{"compound": "step from cyclo[C(CH)CHCHCHCH]* and O* (initial state) to cyclo[C(C)CHCHCHCH]* and OH* (final state) on the Rh(100) facet", "method": "rev-vdW-DF2", "dTS(C-H), breaking bond [Å]": 1.37, "transition-state H–O distance for the bond being formed [Å]": 1.24, "imaginary frequency of the transition state (magnitude, rigid slab) [cm⁻¹]": 1439, "q_ads(TS), net Bader charge [e]": -0.97, "ZPE difference between transition state and initial state [eV]": -0.08}
{"compound": "conversion of surface-bound CH₃CH(CH₃)OH to surface-bound CH₃CH(CH₂)OH and one H adatom on Ru(0001) with acac preadsorbed at an areal density of 2.5 nm⁻²", "system": "1.59 nm² cell, acac: acetylacetonate", "method": "rev-vdW-DF2", "dTS(C-H), breaking bond [Å]": 1.55, "imaginary frequency of the transition state (magnitude, rigid slab) [cm⁻¹]": 795, "q_ads(TS), net Bader charge [e]": -0.14, "ZPE difference between transition state and initial state [eV]": -0.16}